Simulation summary

Within DFT (r2SCAN), Pt4SiBi2 [P4/nmm] (element: Pt) is found to have an average Pt 4f7/2 screening shift of 0.64 eV.
Within r2SCAN+rVV10, from the Fermi surface, orthorhombic Zn₄Pd₃ [Immm] is found to have an average plasma frequency ωp of 6.74 eV.
rhombohedral sodium trioxovanadate(V) [R3c] was studied in r2SCAN+rVV10, where its calculated density equals 3.84 g/cm³, its energy relative to the most stable decomposition products equals 38 meV/atom and its crystal binding energy relative to isolated atoms equals 5.40 eV per atom. As measured, NaVO3 (β, metamunirite, Pnma) has a density of 2.877 g/cm³ (synthetic, specific gravity).
rhombohedral K₂NO₃I [R3m] was studied in DFT (r2SCAN), where its heat of formation equals -1.23 eV per atom.
MoS2 [C2/m] was studied in r2SCAN+rVV10, where its heat of formation equals -0.81 eV per atom. In experiments on MoS2 (hexagonal, P63/mmc), the formation enthalpy is -275.7 kJ/mol (298 K).
Within DFT (r2SCAN), tetragonal Tl₂Hg₂Sm₃Na₂ [I4/mmm] (remark: 4f moments left out; the magnetic order is undecided) is found to have a largest local moment of 0.19 Bohr magnetons, a saturation magnetic polarisation Js of 0.05 T, a spin polarization ratio at the Fermi energy (absolute value) of 10 % and a ferromagnetic stabilization energy relative to the lowest competing magnetic order of 13.9 meV per magnetic atom.
Within r2SCAN+rVV10, orthorhombic ZnSb₂ [P2₁2₁2₁] is found to have a calculated density of 6.43 g/cm³ and a crystal binding energy relative to isolated atoms of 2.40 eV per atom.
BaTlSn [P3m1] was studied in DFT (r2SCAN), where its heat of formation equals -0.58 eV per atom.
cubic AuNa₂H₆ [Fm-3m] was studied in DFT (r2SCAN), where its heat of formation equals -0.03 eV per atom.
Within DFT (r2SCAN), orthorhombic W₆Ba₃P₇ [Amm2] is found to have a total magnetic moment per atom of 0.00 μ_B/atom.
hexagonal CrNbSi [P-62m] was studied in DFT (r2SCAN), where its cell volume per atom equals 14.7 Å³ per atom.
Within r2SCAN+U, monoclinic tungsten(VI) oxide [Cm] is found to have a total magnetic moment per atom of 0.00 μ_B/atom.
tetragonal Ga₅Pd [I4/mcm] was studied in DFT (r2SCAN), where its flat-surface solar absorptance equals 29 %, its Q_LSP (−ε′/ε″) at 633 nm equals 0.28, its optical reflectivity at a wavelength of 633 nm equals 71 %, its visible light transmission (VLT) at 10 nm film thickness equals 9 %, its ΔR between polarizations at 633 nm equals 10 points and its average interband ε2 from 800 to 2500 nm equals 58.7.
Within DFT-LDA, rhombohedral ZnSrOTe [R3m] is found to have a heat of formation of -1.78 eV per atom.
Ba3In2N4 [Pnna] was studied in DFT (r2SCAN), where its cell volume per atom equals 20.6 Å³ per atom.
Within DFT (PBEsol), cubic BiZnPd [F-43m] is found to have a room-temperature resistivity of 14.0 uOhm cm.
tetragonal tantalum tetratelluride [P4/mcc] was studied in r2SCAN+rVV10, where its calculated density equals 7.80 g/cm³, its energy relative to the most stable decomposition products equals 17 meV/atom, its crystal binding energy relative to isolated atoms equals 3.95 eV per atom and its DOS(EF) equals 0.28 per eV per atom.
Within r2SCAN, from the optical spectrum, orthorhombic MoNbB₃ [Cmcm] is found to have a Drude plasma frequency of 5.36 eV.
Within DFT (r2SCAN), hexagonal Al₃MgSr₂ [P6₃/mmc] is found to have a total magnetic moment per atom of 0.00 μ_B/atom.
Within DFT (r2SCAN), LaPt2Zn2H [I4/mmm] is found to have a total magnetic moment per atom of 0.00 μ_B/atom.
hexagonal lanthana [P-3m1] was studied in DFT (r2SCAN), where its electronic part of the relative permittivity (εel) equals 4.45, its min. optical phonon freq. (Γ point) equals 102 cm⁻¹, its frequency of the highest optical mode at the Γ point (LO–TO splitting included) equals 558 cm⁻¹ and its average polar-mode frequency ⟨ω⟩ equals 195 cm⁻¹. In the lab, it shows an electronic permittivity of 4 (from refractive index squared).
Within DFT (r2SCAN), cubic Al₃Pt₂Si [Pn-3m] is found to have a flat-surface solar absorptance of 26 %, a Q_LSP (−ε′/ε″) at 633 nm of 2.41, an optical reflectivity at a wavelength of 633 nm of 82 %, a visible light transmission (VLT) at 10 nm film thickness of 60 %, a ΔR between polarizations at 633 nm of 0 points and a second-largest principal plasma energy ħω_p as a fraction of the largest of 1.
Within r2SCAN+rVV10, orthorhombic TiLi₃S₃Br [Pmm2] is found to have a calculated band-gap energy of 1.28 eV.
cubic NiPS [P2₁3] was studied in DFT (r2SCAN), where its current spin polarization P (majority minus minority) equals 17 %.